1. TaNSe in C2/m, no. 12: HSE (remark: without LO-TO splitting) top optical phonon 863 cm-1
2. Pt3Si in I4/mcm, no. 140: HSE density of states within about 0.4 eV of the Fermi level 0.235 states/eV per atom, highest zone-centre vibration of the computed cell 398.3 cm⁻¹